harmonic transition-state theory on optB88-vdW//rev-vdW-DF2 predicts that the reaction Ru(cymene)(tmm)* + O* → Ru(CH2C(CH)CH2)(cymene)* + OH* on Ru(0001) precovered with 5.0 O per nm² (1.59 nm² cell, cymene: p-cymene, tmm: trimethylenemethane) (remark: the same calculation in rev-vdW-DF2 missed its lab check on clean surfaces' barriers; may be too fast, as any rise to the separated fragments isn't counted) has a log10 of the forward rate constant in site⁻¹ s⁻¹ at 200 °C and unit coverages of 4.9, a log10 of the forward rate constant in site⁻¹ s⁻¹ at 300 °C and unit coverages of 6.5 and a log10 of the forward rate constant in site⁻¹ s⁻¹ at 400 °C and unit coverages of 7.6.